Calculated properties

hafnon (hafnium orthosilicate), Re substitutional on Hf (Re(Hf)) by HSE06 => r_min(Re–O), charge state q = -3 2.15 Å, off-center displacement of Re (charge state -3) 0.65 Å
B-Nb2O5 (space group C2/c), Re on Nb's site by HSE06 (remark: this charge state isn't settled) => r_min(Re–O), charge state q = +2 1.71 Å, off-center displacement of Re (charge state +2) 0.10 Å, r_min(Re–O), charge state q = +1 1.71 Å, off-center displacement of Re (charge state +1) 0.11 Å, r_min(Re–O), charge state q = 0 1.78 Å, off-center displacement of Re (charge state 0) 0.14 Å